Calculated properties

Crystal  Space group  Functional  Result
C12H10Li2N4O10  P21/m  r²SCAN+rVV10  mh* (∥ b) 4.8 m_e; m* of holes at 14° from the c-axis 5.3 m_e
Sr2AgAuP2  P-6m2  r2SCAN  Im ε_inter at ħω = 0.5 eV 8.7; Im ε_inter at ħω = 0.75 eV 4.9; Im ε_inter at ħω = 1 eV 4.0; Im ε_inter at ħω = 1.25 eV 3.5; Im ε_inter at ħω = 1.5 eV 3.6; Im ε_inter at ħω = 2 eV 4.5